First-principles data

Task: estimate the DFT-r2SCAN result for Al3In2P2Sb3 (Cm).
Answer: hole mass (harmonic mean over directions) 0.191 m_e

In the lab, CdTe (F-43m) shows an electron mass of 0.098 m_e (polaron mass, cyclotron resonance).
Q: What does DFT-PBEsol give for CdTe?
A: The mean electron effective mass is 0.05 m_e.

Q: What does DFT-PBEsol give for Y3TlC (Pm-3m) (on the lattice of Sc3TlC)?
A: The Poisson's ratio (Hill average) is 0.264, the longitudinal speed of sound in a polycrystal is 6.017 km/s, the transverse speed of sound in a polycrystal is 3.407 km/s and the elastic Debye temperature is 429.0 K.

Q: What does GFN1-xTB (tight binding) give for Ag8Cu (P-3m1) (remark: without LO-TO splitting)?
A: The highest zone-center phonon frequency is 184 cm-1.